Computed values

According to HSE06, N substituting for C in Mn2ZnC in P63/mmc (12.5% N) has a net magnetic moment of the simulation cell (spin only) of 41.8 μ_B and a largest atomic spin magnetic moment of 2.949 μ_B.